First-principles data

Formula & System & Functional & Remark & Result \\
\hline
reaction Al(N(CH3)2)2(acac)* → Al(N(CH3)2)(acac)* + N(CH3)2* on Al/Cu-terminated η2-CuAl(001) (axes b < c < a) & acac: acetylacetonate & harmonic transition-state theory on rev-vdW-DF2 & this method missed its lab check on barriers & log10 of the forward rate constant in s⁻¹ at 200 °C 8.6; log10 of the forward rate constant in s⁻¹ at 300 °C 9.5; log10 of the forward rate constant in s⁻¹ at 400 °C 10.1; log10(k_rev/s⁻¹) at 300 °C, per site at unit coverages 8.7; log₁₀ of the surface reaction probability per collision from the gas phase at 300 °C 0.0 \\
TiF2(OH)3(H2O)²⁻ (aq) & octahedrally coordinated, doublet spin state & ωB97M-V/SMD//B3LYP-D4 with no outer waters & - & q_IAO(Ti) 1.36 e; average IAO charge per F ligand -0.73 e; mean partial charge per coordinated hydroxide in the intrinsic atomic orbital basis -0.66 e; IAO charge on the water ligand 0.08 e; maximum hydrogen IAO charge 0.418 e; spin population at the Ti center 0.95 \\
bare Ir(111) & band of the symmetric C-H stretch of CH3 bonded to C (the lower in wavenumber of 2 such; one mode per cell) at the reacting site after the step ZnEt2 → ZnEt* + Et*, 1.0 nm² cell & r2SCAN+rVV10 & such values missed their lab check in r2SCAN+rVV10; noisy force constants; the product may have lower forms & wave number (harmonic) 2946 cm⁻¹; anharmonic wavenumber ν̃_anh (Morse approximation) 2814 cm⁻¹; harmonic frequency of the deuterated isotopologue (D replacing H) 2117 cm⁻¹ \\
Si₂Ge≡Ge• centre near the SiO2/relaxed Si0.5Ge0.5(001) interface & 0.5 Å into the Si0.5Ge0.5 from interface 2, total charge +1, reaction: Ge-H + H on an anion → bare Ge + H2 & HSE & one path at one site in one model; this method missed its lab check & initial-state energy relative to an isolated neutral dangling bond, gas-phase H2 and a hole at the valence-band maximum of Si0.5Ge0.5 0.07 eV; saddle-point energy referenced to the lone neutral dangling bond, a free H2 molecule and a hole at the Si0.5Ge0.5 VBM 0.50 eV; final-state energy relative to the isolated neutral dangling bond, gas-phase H2 and a hole at the Si0.5Ge0.5 VBM 0.30 eV \\